Calculated properties

compound; theory; remark; valence-band offset (film minus the substrate) [eV]; conduction-band offset (film minus the substrate) [eV]
As₂Se₃(010) (P2₁/c) on a PbF₂(110) (Fm-3m) substrate; r2SCAN+rVV10 with HSE06 band edges; -; 1.67; -1.80
Xe(100) (Fm-3m) on an YPtSb(100) (F-43m) substrate; r2SCAN+rVV10 with HSE06 band edges; -; -4.81; 1.52
LaYO₃(100) (Pnma) on a Cu₂CdGeSe₄(001) (I-42m) substrate; r2SCAN+rVV10 with HSE06 band edges; -; -2.29; 3.24
BeSe(100) (F-43m) on a HfGeTe₄(010) (Cmc2₁) substrate; r2SCAN+rVV10 with HSE06 band edges; -; -0.490; 2.19
CaF₂(111) (Fm-3m) on a TeO₂(110) (P4₁2₁2) substrate; r2SCAN+rVV10 with HSE06 band edges; -; -3.04; 2.32
LuN(100) (Fm-3m) on a WSe₂(0001) (P6₃/mmc) substrate; r2SCAN+rVV10 with HSE06 band edges; -; 0.701; 0.349
KCl(100) (Fm-3m) on an IrF₃(10-11) (R-3c) substrate; r2SCAN+rVV10 with HSE06 band edges; -; -0.262; 3.10
PbS(100) (Fm-3m) on an AgBr(100) (Fm-3m) substrate; r2SCAN+rVV10 with HSE06 band edges; -; 0.723; -0.777
CdSe(11-20) (P6₃mc) on a SiO₂(100) (I-42d) substrate, coincidence cell 2; r2SCAN+rVV10 with HSE06 band edges; -; 3.35; -3.02
BaTiO₃(100) (Amm2) on a WS₂(0001) (P6₃/mmc) substrate; r2SCAN+rVV10 with HSE06 band edges; -; -0.157; 1.85
SrMoO₄(001) (I4₁/a) on a ZnAl₂Se₄(100) (I-4) substrate; r2SCAN+rVV10 with HSE06 band edges; -; -0.425; 1.53
P21/c ZnAs2(100) on Fm-3m NaCl(100); r2SCAN+rVV10 with HSE06 band edges; -; 3.05; -2.75
Pnnm RuSb2(101) on Ia-3 Sc2O3(100); r2SCAN+rVV10 with HSE06 band edges; -; 3.07; -2.10
SrZn₂As₂(0001) (P-3m1) on a Ge₂As₂Te₅(0001) (P-3m1) substrate; r2SCAN+rVV10 with HSE06 band edges; -; 0.338; 0.973
ZnS(110) (F-43m) on a BN(110) (F-43m) substrate; r2SCAN+rVV10 with HSE06 band edges; -; 0.862; -1.53
Lu₂WO₆(001) (P2/c) on a Gd₂Sn₂O₇(110) (Fd-3m) substrate; r2SCAN+rVV10 with HSE06 band edges; 4f levels left out; -0.00312; 0.184
InN(11-20) (P6₃mc) on a TiCoSb(110) (F-43m) substrate; r2SCAN+rVV10 with HSE06 band edges; -; -0.864; -1.58
KH(110) (Fm-3m) on a CuGaSe₂(110) (I-42d) substrate; r2SCAN+rVV10 with HSE06 band edges; -; -2.32; 0.822
La₂Zr₂O₇(110) (Fd-3m) on a KTaO₃(110) (Pm-3m) substrate; r2SCAN+rVV10 with HSE06 band edges; -; 0.381; 2.50
F-43m HoAuSn(110) on I-42d CuInSe2(110); r2SCAN+rVV10 with HSE06 band edges; 4f levels left out; 0.943; 0.242
P-3m1 Tm2O2S(0001) on C2/c Y2SiO5(20-1); r2SCAN+rVV10 with HSE06 band edges; 4f levels left out; 1.27; -1.16
R-3m NaTmS2(10-14) on F-43m GaAs(100); r2SCAN+rVV10 with HSE06 band edges; 4f levels left out; -2.14; -0.281
Bi₂O₂Se(112) (I4/mmm) on a Ba₃P₁₄(011) (P2₁/c) substrate; r2SCAN+rVV10 with HSE06 band edges; -; 0.0983; -1.39
KF(100) (Fm-3m) on a LaAlO₃(100) (Pm-3m) substrate; r2SCAN+rVV10 with HSE06 band edges; -; -3.78; -0.253